NH₂/NH-terminated β-Si₃N₄(10-10) (4.5 NH₂/nm², 4.5 NH/nm²), etch step (*N)3Si(NH2) + H2O(g) → (*N)2Si(NH2)(OH) + *NH (H2O breaking the Si-N back bond), cell area 1.32 nm² | HSE06-D3(BJ)//r2SCAN+rVV10 (remark: not checked against measurements) | adsorption energy of the pre-reaction complex (negative if exothermic): -0.59 eV | ΔE_rxn (separated reactants → product, best site found): -0.38 eV
4H-SiC (space group P63mc), interstitial Mo, in the growth that favours it most, with chemical potentials relative to the elements of -0.3 eV for Mo | r2SCAN with HSE06 band edges (remark: a lower state may be missing; the defect may not keep this charge in a larger cell; not checked against measurements) | E_form at the VBM (q = -1): 12.51 eV
process MoO(NH₃)Cl₂(a) → MoO(HCl)(NH₂)Cl(a) on a β-Mo₂N(001) slab terminated by Mo/N | harmonic transition-state theory on r2SCAN+rVV10//rev-vdW-DF2 (remark: the same calculation in rev-vdW-DF2 missed its lab check on barriers; may include the slab's own magnetism; only an estimate, as no saddle converged) | log10(kf/s⁻¹) at 200 °C: -7.3 | log10(kf/s⁻¹) at 300 °C: -3.8 | log10(kf/s⁻¹) at 400 °C: -1.3 | log10 of the reverse rate coefficient in s⁻¹ at 300 °C: 8.9
the bcc Mo(110) / 14.2 O atoms per nm² / bcc Mo(110) junction, listed from the bottom up, close-packed rows parallel | r2SCAN + Landauer transport (remark: this method missed its lab check on sharp joins of pure metals; an idealized interface) | resistance–area product (RA): 4.02 fΩ m² | average reflection probability R: 82.3 % | Landauer G/A: 0.2048 ×10¹⁵ S/m²
intermediate minimum on the potential energy surface for the gas-phase ligand exchange NbBr₅ + Al(CH₃)₃ → Nb(CH₃)Br₄ + Al(CH₃)₂Br, singlet state, old and new bonds both present | ωB97X-D3(BJ) | aluminum–bromine distance for the bond that the reaction forms: 2.38 Å | Mayer bond order of the Al–Br bond formed in the reaction: 0.58
tantalum disilicide (TaSi₂) (space group P6₄22), (11-21) facet, outer planes as cut: TaSi2/Si/TaSi/Si at depths of 0.0/0.3/0.4/1.8 Å | RPBE//rev-vdW-DF2 (remark: not checked against measurements) | work function φ: 4.17 eV; vs measured: TaSi2 (P6222): work function = 4.71 eV (298 K)
interstitial O at the coincidence interface of Si-terminated CoSi2(111) with Ta-terminated WC-type TaN(0001), one solute atom per 0.86 nm², matched at 7:12 surface cells, rotated by 10.9°, TaN strained by -2.2% and -2.2% | r2SCAN (remark: not checked against measurements; an idealized interface, with no sites tried inside the TaN) | ground-state-site segregation energy from an interstitial site in bulk CoSi₂ (negative if energetically favourable): -1.56 eV
Au (space group Fm-3m), Al on Au's site at the intrinsic stacking fault on (111) | RPBE on rescaled r2SCAN geometries (VASP) (remark: not checked against measurements) | segregation energy at the site closest to the fault plane (negative = bound): -0.024 eV
hydroxylated monoclinic HfO2(-111), with 2.3 terminal OH and 2.3 bridging OH per nm², surface Hf atom (bonded to 6 O, and to O of the adsorbate; 1.8 Å below the adsorbate-free surface's top heavy atom; one of 2 alike) beside reacted EtCOOH (split into C3H5O2 (on Hf) and H (on O)), coverage 0.76 per nm² | r2SCAN on r2SCAN+rVV10 geometries (remark: other products may be lower) | Hf Bader charge (ground state): 2.67 e | Bader atomic charge q(Hf) in the core-hole final state, hole charge counted: 2.82 e
sinoite (disilicon dinitride oxide), F-for-O substitution paired with a vacancy on the N sublattice, charge +1, spin 1/2, about C1 symmetry, nucleus: O with 2 Si at 1.61 to 1.63 Å, 1.61 Å from the atom with the most spin | HSE06 (remark: this charge is never the stable one) | smallest-magnitude principal value of the ¹⁷O hyperfine tensor: -15.1 MHz | oxygen-17 hyperfine interaction tensor eigenvalue with the middle absolute value: -15.7 MHz | ¹⁷O A-tensor eigenvalue of largest magnitude: -34.3 MHz | core spin-polarisation contribution to A_iso(¹⁷O): 4.67 MHz
pristine TiN(100), reaction ZnEt2 → C4H9Zn* + H* (by C-H scission, on the surface's metal atoms; ZnEt2 = diethylzinc), surface cell area 1.16 nm² | rev-vdW-DF2//r2SCAN+rVV10 (remark: not checked against measurements) | energy change of reaction from isolated reactants to adsorbed products: 0.19 eV
gas-phase dissociative ionization e⁻ + SiMe3(O2CH) → SiMe2(O2CH) + CH3⁺ + 2 e⁻ | CCSD(T)//ωB97X-D3(BJ) (remark: not checked against measurements) | thermodynamic energy threshold E_thr at 0 K: 13.75 eV
c-boron nitride, vacancy on the B sublattice paired with a vacancy on the N sublattice, charge -1, spin 1/2, about Cs symmetry, nucleus: N with 3 B at 1.47 to 1.49 Å, 2.74 Å from the atom with the most spin, mean of 2 alike | PBEsol on HSE06 geometries | isotropic ¹⁴N hfcc: 13.1 MHz | axial part b of the ¹⁴N hyperfine interaction (A∥ = a_iso + 2b): 7.32 MHz | ¹⁴N NQCC: -1.74 MHz | ∫(ρ↑ − ρ↓) dV over the atom's Voronoi cell: 0.143 electrons
aqueous [ZrCl₅(H₂O)]⁻ ion, oct., spin mult. 1 | ωB97M-V/SMD//B3LYP-D4 with no outer waters | minimum Zr–Cl Wiberg bond order: 0.74 | max. WBI(Zr–Cl): 0.88 | Wiberg bond order between Zr and coordinated water: 0.32
O₃ on clean Cu(100), coverage 0.99 per nm², reacted: split into O (on Cu) and O2 (on Cu), 1 O-O bond opened | vdW-DF2 (remark: the same calculation in r2SCAN+rVV10 missed its lab check; other products may be lower) | adsorption energy with surface reaction, referenced to the gas-phase molecule (exothermic negative): -4.78 eV
gas-phase dissociative electron attachment e⁻ + SiEt(NMe2)3 → Si(NMe2)3⁻ + C2H5 | r2SCAN-D4//ωB97X-D3(BJ) (remark: not checked against measurements) | thermodynamic energy threshold E_thr at 0 K: 2.47 eV
amorphous SiO₂ surface bearing 4.1 OH groups per nm², MoCl5 adsorbed on a full inhibitor layer of bis(dimethylamino)dimethylsilane (bound by SiMe2(NMe2)2 + H* → SiC4H12N* + C2H7N; 2.1 per nm²), surface cell area 1.45 nm² | transition-state theory on optB88-vdW//r2SCAN+rVV10 (remark: not checked against measurements; one patch of a glass that a learned potential made; the slab has a lower form; with estimated vibrations) | Arrhenius desorption activation energy of the intact molecule at 400 °C: 1.00 eV | base-10 logarithm of the rate constant for desorption of the intact molecule in s⁻¹ at 250 °C: 8.5 | base-10 logarithm of the rate constant for desorption of the intact molecule in s⁻¹ at 400 °C: 10.7 | base-10 logarithm of the rate constant for desorption of the intact molecule in s⁻¹ at 550 °C: 12.1
isolated slab with 6 metal-atom layers built from bulk P21/c ZrO₂ in the (-111) orientation, adsorbate-free | r2SCAN+rVV10 (remark: not checked against measurements) | average surface M–O_2c bond length: 1.98 Å | average Bader charge on surface O atoms bonded to 2 cations: -1.21 e | average surface M–O_3c bond length: 2.15 Å | average Bader charge on surface O atoms bonded to 3 cations: -1.34 e | average surface M–O_4c bond length: 2.20 Å | average Bader charge on surface O atoms bonded to 4 cations: -1.36 e
AlN, layered hexagonal, buckling suppressed by constraint, Sc dopant on 41.7% of cation sites, wz (0001) in-plane lattice, ε∥ = -1%, 1 SQS, Al₂₈Sc₂₀N₄₈ | HSE06 on r2SCAN+rVV10 geometries (remark: not checked against measurements) | energy relative to the wz film: 234.4 meV per formula unit
polar orthorhombic (Pca21) ZrO2 with Al on 3.12% of the cation sites, Gd on 3.12% of the cation sites and compensating vacancies on 1.56% of the O sites, stress-free, one quasi-random Zr30AlGdO63 cell | r2SCAN+rVV10 | effective coordination number around O: 3.3 | average bond distance of O to its bonded neighbors: 2.132 Å
unsupported ultrathin film of rutile-phase TiO₂ (P42/mnm) consisting of 4 cation planes parallel to (110), 2×1 in-plane cell, uptake of 1 H₂O per face per 38 Å² | HSE06 on r2SCAN+rVV10 geometries (remark: this method missed its lab check; sensitive to the arrangement of H; the k-mesh can miss a band edge) | bulk-referenced ionization potential (average of the two surfaces): 7.08 eV
non-crystalline InGaZnO₄, Zn atom (bonded to 4 O; 3.48 Å from the defect) at interstitial H (charge -1; as H on metal; nearest metals Ga at 1.8 Å, In at 2.0 Å, Ga at 2.9 Å, In at 2.9 Å and In at 3.0 Å) | r2SCAN (remark: not checked against measurements; a learned potential made the glass; usually not the lowest form at this charge; without the cell's charged background, about 0.2 eV higher per unit of positive charge; with the core hole its sign may differ) | Zn 1s BE shift (initial state only) vs. mean Zn BE of the defect-free film: 0.10 eV | initial-state Zn 1s core-level shift (CLS) from the same atom's binding energy in the pristine structure: -0.05 eV
adsorbed NH₂ on clean NiAl(110), not dissociated, surface concentration 1.08E14 cm-2 | r2SCAN+rVV10 | surface deformation energy: 0.26 eV | E(adsorbate in adsorbed geometry) − E(relaxed free adsorbate): 0.02 eV | interaction term of the adsorption energy, with adsorbate and surface in their deformed geometries: -3.24 eV | nonlocal dispersion component of E_ads: -0.13 eV | ΔZPVE upon adsorption: 0.20 eV | highest normal-mode wavenumber of the adsorbate in the harmonic approximation: 3540 1/cm
the sublimation Cu(OAc)(s) → Cu(OAc)(g), chain structure, space group P21/m, 4 formula units per primitive cell | r2SCAN-D4//rev-vdW-DF2 (remark: the same calculation in rev-vdW-DF2 missed its lab check on differences between like compounds; a free molecule has an imaginary mode) | E_sub (no ZPE or thermal corrections): 294.4 kJ mol⁻¹ | latent heat of sublimation at 298 K: 286.9 kJ mol⁻¹ | D4 London dispersion contribution to the sublimation energy (no vibrations): 30.5 kJ mol⁻¹
clean Ru(0001) surface, reaction [C3H7O]* + HfCl4 → Cl* + [C3H7O]HfCl3 at a full inhibitor layer of isopropanol (bound by iPrOH → C3H7O* + ½ H2; 3.8 per nm²), 1.57 nm² supercell, gas pressure 10 Pa | transition-state theory on optB88-vdW//r2SCAN+rVV10 (remark: not checked against measurements; from a constrained structure, not a true saddle; the top may be a constrained point on the way into the layer; with estimated vibrations) | log10[k(250 °C)/s⁻¹] for the adsorbed precursor state reacting: 5.7
clean NiSi(010) surface (indexed in Pnma with b as the shortest axis), surface Ni atom (bonded to 4 Si, and to C and Al of the adsorbate; 0.2 Å above the adsorbate-free surface's top heavy atom) beside reacted AlEt3 (split into C4H10Al (on Ni) and C2H5 (on Si)), areal coverage of 0.89 per square nanometer | RPBE ΔSCF on r2SCAN+rVV10 geometries (remark: its lab check passed, but had no case like this; the thin slab distorts; the surface is metastable, as it has a lower form; other products may be lower) | Ni 2p3/2 CLS relative to the substrate component: -0.51 eV
bare Co(0001), reaction Hf(NMe2)4 → C8H23HfN4* + H* (by C-H scission; Hf(NMe2)4 = tetrakis(dimethylamido)hafnium) at a full inhibitor layer of 3-hexyne (bound by hexyne → C6H9* + ½ H2; 3.4 per nm²), 1.47 nm² cell, gas at 10 Pa | transition-state theory on r2SCAN+rVV10 (remark: not checked against measurements; a higher saddle may lie on the way; a product has no bond to the surface, and might desorb; with estimated vibrations) | log kb (base 10, backward reaction, s⁻¹) at 250 °C: 1.9
Ti2AlC (space group P63/mmc), interstitial H, under 1 bar of H2, if no compound forms | r2SCAN (remark: not checked against measurements; beyond the dilute limit, so only a formal value) | common logarithm of the equilibrium H-to-host atom ratio in solid solution at 100 °C: -0.3 | common logarithm of the equilibrium H-to-host atom ratio in solid solution at 400 °C: -1.8
adsorbate-free Si(001)-(2x1), band of the symmetric C-H stretch of CH3 bonded to Si (one mode per cell) at the reacting site after the step SiH3CH3(g) → SiH2CH3* + H* (at the two atoms of one dimer (bare Si and bare Ge)), 2.4 nm² surface cell | PBEsol (remark: the product may have lower forms) | mean bond distance of the stretching bonds: 1.103 Å
gas-phase ion-pair formation e⁻ + Sn(NHMe)(NEtMe) → Sn(NEtMe)⁻ + NHMe⁺ (rearranged) + e⁻ | B2GP-PLYP-D3(BJ)//ωB97X-D3(BJ) (remark: not checked against measurements) | thermodynamic energy threshold E_thr at 0 K: 8.26 eV
rhodium (Rh) (space group Fm-3m), molybdenum impurity atoms dissolved | r2SCAN (remark: this method missed its lab check on differences between solutes; this route is in doubt) | equilibrium activation enthalpy of vacancy-assisted diffusion, with its most stable site as the zero of energy: 3.94 eV
amorphous MoO3 with 4.1 OH per nm² (a model of molybdenum's native oxide), reaction O-H* + hexyne → O-(hexyne·H)* (hexyne = 3-hexyne), 1.46 nm² cell, gas at 10 Pa | transition-state theory on r2SCAN+rVV10 (remark: this method missed its lab check on sticking probabilities; a structure isn't fully relaxed; one patch of a glass that a learned potential made) | log kb (base 10, backward reaction, s⁻¹) at 250 °C: -4.4